[r2SCAN+rVV10] rhombohedral Sn2MnSe4 (R-3m, No. 166): exfoliation energy per unit area = 21.6 meV Å⁻², exfoliation energy E_exf (dispersion term omitted) = 6.02 meV Å⁻²
[r2SCAN] rhombohedral ZnZrF6 (zinc hexafluorozirconate) (R-3, No. 148): crystallographic density Dx = 3.82 g/cm³, decomposition energy ΔEd (compound minus competing phases) = 15 meV atom⁻¹, cohesion energy = 5.04 eV atom⁻¹
[r2SCANh] tetragonal PbTl4Te3 (I4/mcm, No. 140): net magnetic moment μ = 0.00 μB per atom
[band alignment in G0W0 (on r2SCAN's bands)] olivine-type calcium orthogermanate, (100) facet: IP (G0W0) = 6.52 eV, G0W0 electron affinity of the most stable surface = -0.02 eV
[HSE06] BeSiP2 (I-42d): ΔE for the lowest-energy site swap of two unlike atoms = 1.15 eV
[r2SCAN+rVV10] hexagonal Sn4Zr5 (P63/mcm, No. 193): bulk modulus = 114 GPa
[r2SCAN] ZnGeO3 (C2/c): net magnetic moment μ = 0.00 μB per atom
[r2SCAN] triclinic VTa7Ga8F48 (P1, No. 1): shear modulus = 5 GPa, Young's modulus (Y) = 13 GPa